Ca2Fe12As7 [Pm] was studied in r2SCAN, where its heat of formation equals -0.25 eV/atom.
Within r2SCAN, Li5MnH8 [Cmmm] is found to have a heat of formation of -0.32 eV/atom.
Within r²SCAN+rVV10, monoclinic Al2Br8Hg [C2/m, no. 12] is found to have a heat of formation of -1.04 eV/atom.
hexagonal CScSeY [P-6m2, no. 187] was studied in r2SCAN, where its heat of formation equals -1.36 eV/atom.
orthorhombic GeRhTb [Pnma, no. 62] was studied in r2SCAN, where its heat of formation equals -1.06 eV/atom.
Within r2SCAN, tetragonal LiNaS5U2 [I4/m, no. 87] is found to have a heat of formation of -1.67 eV/atom.
CsCdCo2Br8 [R-3] was studied in r²SCAN+U+rVV10, where its heat of formation equals -0.87 eV/atom.
tetragonal RuTi2Zr [P4/mmm, no. 123] was studied in r2SCAN, where its heat of formation equals -0.37 eV/atom.
Within r²SCAN+rVV10, triclinic C22H10O4 [P-1, no. 2] is found to have a heat of formation of -0.13 eV/atom.
Within r2SCAN, monoclinic La2Pt [C2/m, no. 12] is found to have a heat of formation of -0.88 eV/atom.
Zr3Pt3ZnIn2 [Amm2] was studied in r2SCAN, where its heat of formation equals -0.92 eV/atom.
Ag2SBr2 [C2/m] was studied in r²SCAN+rVV10, where its heat of formation equals -0.29 eV/atom.
Within r2SCAN, Y6AlS5 [C2/m] is found to have a heat of formation of -1.94 eV/atom.
Within r2SCAN, hexagonal O13Si3SrY4 [P6_3, no. 173] is found to have a heat of formation of -3.57 eV/atom.
La2ScAu3Ga4 [P-4m2] was studied in r2SCAN, where its heat of formation equals -0.76 eV/atom.
Within r²SCAN+rVV10, triclinic C18H11ClN2S [P-1, no. 2] is found to have a heat of formation of 0.06 eV/atom.
Within r²SCAN+U, SrYCoO4 [P1] is found to have a heat of formation of -2.72 eV/atom.
CaMn2O4 [Fddd] was studied in r²SCAN+U, where its heat of formation equals -2.42 eV/atom.
cubic CuSSe [P2_13, no. 198] was studied in r2SCAN, where its heat of formation equals -0.14 eV/atom.
Tl4ScCl7 [C2/m] was studied in r²SCAN+rVV10, where its heat of formation equals -1.63 eV/atom.
rhombohedral Ga3Mg2Tc [R-3m, no. 166] was studied in r2SCAN, where its heat of formation equals -0.28 eV/atom.
Ca3Co4Sn13 [Pm-3n] was studied in r2SCAN, where its heat of formation equals -0.19 eV/atom.
Within r2SCAN, triclinic Ca5Cu2Ir2O12 [P1, no. 1] is found to have a heat of formation of -1.96 eV/atom.
Within r2SCAN, orthorhombic Ca2Rh5Si4 [Fmmm, no. 69] is found to have a heat of formation of -0.94 eV/atom.
Eu3Pd4P4 [Pmmm] was studied in r2SCAN, where its heat of formation equals -1.12 eV/atom.
Within r2SCAN, rhombohedral Ca3Ni2PdPt6 [R-3m, no. 166] is found to have a heat of formation of -0.74 eV/atom.
monoclinic PtRh2W2 [C2/c, no. 15] was studied in r2SCAN, where its heat of formation equals -0.17 eV/atom.
monoclinic K2Na2S8Sn3 [C2/c, no. 15] was studied in r²SCAN+rVV10, where its heat of formation equals -0.97 eV/atom.
Within r²SCAN+rVV10, Ba2Mg2Sb3 [C2/m] is found to have a heat of formation of -1.03 eV/atom.
rhombohedral FrS2Yb [R-3m, no. 166] was studied in r²SCAN+rVV10, where its heat of formation equals -1.89 eV/atom.
Cs3AgMn2Br8 [P-3m1] was studied in r²SCAN+U+rVV10, where its heat of formation equals -1.47 eV/atom.
Within r2SCAN, monoclinic CaO6PV [P2_1/c, no. 14] is found to have a heat of formation of -2.80 eV/atom.